Computed values

crystal, symmetry, case, theory, remark, result
Cd4SnS5, "I4/mmm, #139", under 1 GPa, AM05, -, electronic density of states near the Fermi level (within about 0.2 eV) 0.114 states/eV per atom
Ta3Rh5, Amm2, on the lattice of Mo3Rh5, DFT (r2SCAN), "doubtful: the average over energy may be far from the value at the Fermi level itself, and can even change the other way", electronic density of states near the Fermi level (within about 0.2 eV) 0.730 states/eV per atom
β-MoB, -, +0.8% equibiaxial strain in (001), HLE17, -, electronic density of states near the Fermi level (within about 0.2 eV) 0.495 states/eV per atom; average band velocity magnitude at EF 5.245 10⁵ m/s
BaLaMnO4, "I4mm, #107", -, DFT (r2SCAN), -, electronic density of states near the Fermi level (within about 0.2 eV) 0.138 states/eV per atom; near-EF spin polarization 100 %; maximum atom-resolved spin moment 3.511 μB
Ti2Al5, "C2/m, #12", -, r2SCAN+rVV10, -, electronic density of states near the Fermi level (within about 0.2 eV) 0.582 states/eV per atom
ScZnAg2, "P4mm, #99", -, r2SCAN+SOC, -, electronic density of states near the Fermi level (within about 0.2 eV) 0.589 states/eV per atom; average band velocity magnitude at EF 4.313 10⁵ m/s
CoNi5, "Cmmm, #65", -, vdW-DF-cx, -, electronic density of states near the Fermi level (within about 0.2 eV) 1.393 states/eV per atom; near-EF spin polarization -77.38 %; maximum atom-resolved spin moment 1.654 μB
NbPt2, "Immm, #71", under +1.5% shear between [100] and [001], hybrid DFT (HSE06), -, electronic density of states near the Fermi level (within about 0.2 eV) 0.412 states/eV per atom; average band velocity magnitude at EF 7.979 10⁵ m/s; E(ε) − E(0) 0.913 meV per atom; shear stress 1.237 GPa